DFT results

When Cu<sub>2</sub>HgPbS<sub>3</sub>Se (P1) (ordering with P1 symmetry, 50% of pairs unlike) is calculated with vdW-DF2, the electronic DOS in a window of about ±0.4 eV centered on the Fermi energy is 0.425 states/eV per atom.
When the vanadium cobalt germanide VCoGe (Pnma) (under biaxial strain of +1% in the (100) plane) is calculated with r2SCAN meta-GGA, the electronic DOS in a window of about ±0.4 eV centered on the Fermi energy is 0.825 states/eV per atom, the E<sub>strained</sub> − E<sub>unstrained</sub> is 2.748 meV/atom and the mean biaxial stress (tension positive) is 3.519 GPa.
When Co10CuNi (Cm) is calculated with MS-B86bl, the electronic DOS in a window of about ±0.4 eV centered on the Fermi energy is 0.833 states/eV per atom, the spin polarization near the Fermi level is -64.67 % and the maximum spin magnetic moment on a single atom is 1.784 μ_B.
When Hf<sub>5</sub>Se<sub>9</sub>Te (P3m1) (under biaxial strain of -1% in the (0001) plane) is calculated with HSE06+D3(BJ), the electronic DOS in a window of about ±0.4 eV centered on the Fermi energy is 0.119 states/eV per atom.
We ran DFT (PBEsol) on GeCu<sub>3</sub>O<sub>4</sub> (Pc) (at the lattice parameters of SnCu<sub>3</sub>O<sub>4</sub>) and found that its electronic DOS in a window of about ±0.4 eV centered on the Fermi energy is 0.501 states/eV per atom, its spin polarization near the Fermi level is -26.81 % and its maximum spin magnetic moment on a single atom is 0.276 μ_B.
When α-ZrSi is calculated with DFT-LDA, the electronic DOS in a window of about ±0.4 eV centered on the Fermi energy is 0.307 states/eV per atom.
When the Cr-Ni-Ag compound Cr<sub>2</sub>NiAg (P4/mmm) (at the lattice parameters of Cr<sub>2</sub>NiCu) is calculated with HSE06 hybrid DFT, the electronic DOS in a window of about ±0.4 eV centered on the Fermi energy is 0.659 states/eV per atom and the maximum spin magnetic moment on a single atom is 3.202 μ_B.
When Ca2Ag7AuP4 (Pm) (-1.2% biaxial strain in the (001) plane) is calculated with r2SCAN meta-GGA, the electronic DOS in a window of about ±0.4 eV centered on the Fermi energy is 0.153 states/eV per atom, the E<sub>strained</sub> − E<sub>unstrained</sub> is 2.515 meV/atom and the mean biaxial stress (tension positive) is -1.687 GPa.
When the tantalum niobium molybdenum sulfide TaNb<sub>2</sub>MoS<sub>8</sub> (Pmm2) (under 1.5 GPa) is calculated with GFN1-xTB (tight binding) (remark: doubtful: this method may have relaxed the cell to another structure than the given one), the electronic DOS in a window of about ±0.4 eV centered on the Fermi energy is 0.682 states/eV per atom.
We ran HSE06 hybrid DFT on the Mn-Co-Pd compound MnCo<sub>2</sub>Pd<sub>9</sub> (P4/mmm) (at the lattice parameters of MnCo<sub>2</sub>Ni<sub>9</sub>) and found that its electronic DOS in a window of about ±0.4 eV centered on the Fermi energy is 0.391 states/eV per atom, its spin polarization near the Fermi level is -41.76 % and its maximum spin magnetic moment on a single atom is 4.056 μ_B.
We ran SOGGA on the scandium iron antimonide ScFeSb (P6<sub>3</sub>mc) (spin polarization neglected) and found that its electronic DOS in a window of about ±0.4 eV centered on the Fermi energy is 1.020 states/eV per atom and its relative energy vs. the run started from ferromagnetic order is 55.60 meV per Fe atom.
We ran DFT (PBEsol) on the V-Mn-Pd compound V<sub>2</sub>MnPd<sub>9</sub> (P4/mmm) and found that its electronic DOS in a window of about ±0.4 eV centered on the Fermi energy is 0.862 states/eV per atom, its spin polarization near the Fermi level is 45.73 %, its G<sub>Hill</sub> is 92.03 GPa, its aggregate Young's modulus Y (VRH) is 239.9 GPa, its single-crystal elastic constant C11 is 284.7 GPa and its single-crystal elastic constant C12 is 165.1 GPa.